Computed values

HSE06 hybrid DFT run on AlGeTe [R-3m] finished: calculated Eg^dir = 1.26 eV, calculated band gap in the presence of spin-orbit coupling = 1.19 eV, calculated minimum direct band gap with spin-orbit coupling = 1.19 eV
r2SCAN meta-GGA run on intermetallic HfZr5Ru6 [#71] finished: interband contribution to ε2 at 3 eV = 19, interband contribution to ε2 at 5 eV = 14
r2SCAN + spin-orbit coupling run on C16H10Cl4O6Zn [#2] finished: magnitude of the valence-band spin splitting = 0.00 meV, k-linear spin-splitting coefficient of the valence band = 0.00 eV Å, energy separation of the spin-split conduction bands = 0.00 meV, CB spin-splitting coefficient α = 0.00 eV Å
r2SCAN meta-GGA run on Ba2Pd5Au12 [R-3m] finished: DOS(EF) = 0.29 per eV per atom
r2SCAN meta-GGA run on LaYNi2Ga2 [P-3m1] finished: DOS(EF) = 1.01 per eV per atom
r2SCAN+rVV10 shifted to the HSE06 gap run on KNpGeBr6 [#163] finished: lowest photon energy with direct absorption coefficient α_dir ≥ 1 μm⁻¹ = 4.62 eV, calculated absorption onset relative to the band gap = 0.86 eV, lowest photon energy with direct absorption coefficient α_dir ≥ 10 μm⁻¹ = 5.00 eV, direct absorption coefficient at 589 nm = 0.00 per μm, ideal solar cell efficiency for a 0.5 μm thick absorber with direct absorption only = 0.0 %
r2SCAN meta-GGA run on MgHfGa [P63/mmc] finished: Bader partial charge averaged over Mg sites = 1.52 e, Bader partial charge averaged over Hf sites = 0.66 e, Bader partial charge averaged over Ga sites = -2.18 e
r2SCAN+rVV10 run on C8H34Al2N6O16P4 [P-1] finished: E_hull = 52 meV/atom, cohesive energy (E_coh) = 4.44 eV/atom, density = 1.80 g/cm^3
r2SCAN+rVV10 run on platinum indium sulfide (PtIn10S10) [#55] finished: hole mass parallel to the c-axis = 0.78 m_0, hole effective mass along [100] = 1.3 m_0, hole effective mass along [010] = 1.5 m_0
HSE06 hybrid DFT run on rubidium radium oxide (RbRa4O5) [#12] finished: calculated band gap = 0.00 eV
r2SCAN meta-GGA run on yttrium indium germanide (YInGe2) [#123] finished: interband contribution to ε2 at 3 eV = 13, interband contribution to ε2 at 5 eV = 6.5
r2SCAN meta-GGA run on intermetallic Ti3FeCu2Al3 [#189] finished: average atomic basin volume of titanium from Bader analysis = 11.0 Å^3, average atomic basin volume of iron from Bader analysis = 18.6 Å^3, average atomic basin volume of copper from Bader analysis = 19.1 Å^3, average atomic basin volume of aluminum from Bader analysis = 13.2 Å^3